First-principles data

* NH₂* → NH* + H* on Rh(111) at a NH precoverage of 7.9 nm⁻², 1.01 nm² cell: RPBE//rev-vdW-DF2 (remark: not checked against measurements; the layer rearranges into a higher form than its reference, and a lower one may exist) reaction energy (each species adsorbed separately) 0.80 eV
* the reaction Al(CH3)Cl* → AlCl* + CH3* on Al/Sc-terminated Al3Sc(111): r²SCAN+rVV10//rev-vdW-DF2 (remark: this method puts whole depositions too far uphill) reaction energy (each species adsorbed separately) 0.28 eV
* reaction CH3C* → CH3* + C* on Si-terminated ZrSi2(021) (axes c < a < b): optB88-vdW//rev-vdW-DF2 (remark: not checked against measurements) reaction energy (each species adsorbed separately) -0.51 eV
* bare Ru(0001), reaction C4H10O3P* + H2O → BuPO3H2 + OH* at a full inhibitor layer of butylphosphonic acid (bound by BuPO3H2 → PC4H10O3* + ½ H2; 5.7 per nm²), 1.57 nm² cell: r²SCAN+rVV10 (remark: this method missed its lab check on layers' densities and losses; other bonds change too) reaction energy (from the separated reactants to the adsorbed products) 0.77 eV, reaction energy (from the separated reactants to the separated products) 1.50 eV, desorption energy of the gaseous product 0.73 eV
* amorphous SiO₂ surface bearing 4.1 OH groups per nm², reaction [C4H12NSi]* + Ru(PhEt)(Et-chd) → [C4H12NSi]Ru(PhEt)* + Et-chd (Ru(PhEt)(Et-chd) = (1-ethyl-1,4-cyclohexadiene)(ethylbenzene)ruthenium) at a full inhibitor layer of bis(dimethylamino)dimethylsilane (bound by SiMe2(NMe2)2 + H* → SiC4H12N* + C2H7N; 2.1 per nm²), less one molecule per cell,, 1.45 nm² cell: HSE06-D3(BJ)//r²SCAN+rVV10 (remark: not checked against measurements; one patch of a glass that a learned potential made; the reference layer relaxed to a lower form; the slab has a lower form) reaction energy (from the separated reactants to the separated products) 1.36 eV
* the reaction CH3N(C)CH2CNC* → CH3N(C)CH2C* + CN* on Ni(111): rev-vdW-DF2 (remark: not checked against measurements) reaction energy (each species adsorbed separately) -0.39 eV
* surface reaction CH₃CCHC(CH₃)O_ads → CH₃CCHCCH₃_ads + O_ads on NiAl(110), Al/Ni termination: rev-vdW-DF2 (remark: not checked against measurements) reaction energy (each species adsorbed separately) -0.31 eV
* clean Ge(001)-(2×1) apart from the reaction site, reaction GeH3* → GeH2* + H* (decomposition of an adsorbed fragment; the group's H moves to a surface Ge atom that is bonded to its site, and its Ge atom bonds to a surface Ge atom that is bonded to its site) at neighbouring atoms of two dimers in one row (Ge-GeH3 and Ge-H), 2.56 nm² cell: HSE06-D3(BJ)//r²SCAN+rVV10 (remark: not checked against measurements) reaction energy (to the product, at the best site found) -0.32 eV
* Si(100)-(2×1), with one Br on each dimer atom, etch step (*Si)2SiBr2 + Br2(g) → (*Si)SiBr3 + *SiBr (Br2 breaking the Si-Si back bond; once the site has reacted with 1 Br2), 1.18 nm² cell: r²SCAN+rVV10 (remark: not checked against measurements; includes the strain of a crowded layer; one ligand starts as a bridge to another atom; other bonds change too) reaction energy (from the separated reactants to the product) -0.46 eV
* the reaction TiNCl* → TiCl* + N* on N/Ti-terminated TiN(100): optB88-vdW//rev-vdW-DF2 (remark: this method puts whole depositions too far uphill) reaction energy (each species adsorbed separately) 3.04 eV
* cleavage of hydrogen from surface-bound CH₂CHCHCH, with CHCHCHCH and H both staying adsorbed, on tetragonal MoSi₂(112) terminated by silicon: r²SCAN+rVV10//rev-vdW-DF2 (remark: not checked against measurements) reaction energy (each species adsorbed separately) 0.29 eV
* surface reaction cyclo[CH₂CH₂CH₂CH₂CH₂CH₂]* → cyclo[CH₂CH₂CH₂CH₂CH₂CH]* + H* on a C54-TiSi₂(111) surface terminated by Si: optB88-vdW//rev-vdW-DF2 (remark: not checked against measurements) reaction energy (each species adsorbed separately) 0.17 eV
* amorphous TiO₂ surface bearing 4.1 OH groups per nm², reaction O-H* + Ti(NMe2)4 → O-Ti(NMe2)3* + HNMe2 (Ti(NMe2)4 = tetrakis(dimethylamido)titanium) at a full inhibitor layer of bis(dimethylamino)dimethylsilane (bound by SiMe2(NMe2)2 + H* → SiC4H12N* + C2H7N; 2.0 per nm²), less one molecule per cell,, 1.46 nm² cell: r²SCAN+rVV10 (remark: not checked against measurements; one patch of a glass that a learned potential made) reaction energy (from the separated reactants to the adsorbed products) -1.66 eV, reaction energy (from the separated reactants to the separated products) -1.04 eV
* hydrogenated amorphous silicon carbonitride (a-SiCN:H, 39 at.% H, Si₃₆N₂₂C₂₈H₅₄ cell), reaction Si-H + HF → Si-F + H2 of one molecule with one Si-H bond, at one 1.5 Å bond picked for a low transition state, with the attacked Si bonded to 1 H, 2 N and 1 C, and the leaving H to 1 Si: rev-vdW-DF2 on r²SCAN+rVV10 geometries (remark: the same calculation in r2SCAN+rVV10 missed its lab check on reaction energies; the glass is a bond-switching model) reaction energy (from the free gas and the empty glass, with the by-product removed to the gas, negative if favourable) -1.51 eV
* the reaction CH2CH* → CH2C* + H* on Cu(111): RPBE//rev-vdW-DF2 (remark: not checked against measurements) reaction energy (each species adsorbed separately) 0.33 eV
* *Al(C₂H₅)₂I → *Al(C₂H₅)₂ + *I on Al₃Ti(110) (Al-terminated): r²SCAN+rVV10//rev-vdW-DF2 (remark: this method puts whole depositions too far uphill) reaction energy (each species adsorbed separately) -0.16 eV
* surface reaction CHNC(CH₃)NC* + O* ⟶ CNC(CH₃)NC* + OH* on the Co(0001) slab: optB88-vdW//rev-vdW-DF2 (remark: not checked against measurements) reaction energy (each species adsorbed separately) -0.24 eV
* Au(111) whose terrace holds 5.2 Cl atoms per nm², etch step *AuCl + *Cl → AuCl2(g) (the Au is an adatom, and takes Cl from the terrace), 1.16 nm² cell: r²SCAN+rVV10 (remark: not checked against measurements) reaction energy (to the adsorbed products, before desorption) -0.82 eV
* clean Mo(110) surface, reaction MoCl5 → MoCl4* + Cl* at a full inhibitor layer of C6H6 (bound by C6H6 → C6H5* + ½ H2; 2.6 per nm²), less one molecule per cell,, 1.54 nm² cell: optB88-vdW//r²SCAN+rVV10 (remark: not checked against measurements) reaction energy (from the separated reactants to the adsorbed products) -5.71 eV
* Nb(N(CH₃)₂)4* → Nb(N(CH₃)₂)3* + N(CH₃)₂* on the Si-terminated NbSi₂(101̄2) surface: rev-vdW-DF2 (remark: this method puts whole depositions too far uphill) reaction energy (each species adsorbed separately) -2.06 eV
* β2 phase of the otherwise clean GaAs(001)-(2×4) surface, reaction Cl* + H* → HCl(g) (recombinative desorption) at a threefold atom at the trench's edge and the dimer atom that it bears (Ga-Cl and As-H), 2.55 nm² cell: RPBE//r²SCAN+rVV10 (remark: not checked against measurements) reaction energy (to the separated products) 0.82 eV, reaction energy (to the adsorbed products, before desorption) 0.87 eV, desorption energy of the gaseous product -0.04 eV
* Nb(110) with 0.8 F per nm² on its terrace, etch step *Nb + *F → NbF(g) (the Nb is an adatom, and takes F from the terrace), 1.23 nm² cell: RPBE//r²SCAN+rVV10 (remark: not checked against measurements) reaction energy (to the adsorbed product in its lowest form found) 0.05 eV
* amorphous HfO₂ surface bearing 6.7 OH groups per nm², reaction O-[C3H7Cl2Si]* + Hf(NMe2)4 → O-Hf(NMe2)3* + [C3H7Cl2Si]NMe2* (Hf(NMe2)4 = tetrakis(dimethylamido)hafnium) at a full inhibitor layer of trichloro(propyl)silane (bound by Si(nPr)Cl3 + H* → SiC3H7Cl2* + HCl; 2.5 per nm²), 1.19 nm² cell: HSE06-D3(BJ)//r²SCAN+rVV10 (remark: not checked against measurements; one patch of a glass that a learned potential made; other bonds change too) reaction energy (from the separated reactants to the adsorbed products) -0.08 eV
* SiClF₃(ads) → SiF₃(ads) + Cl(ads) on Ni-terminated δ-Ni₂Si(100) (axes b < a < c): r²SCAN+rVV10//rev-vdW-DF2 (remark: not checked against measurements) reaction energy (each species adsorbed separately) -0.96 eV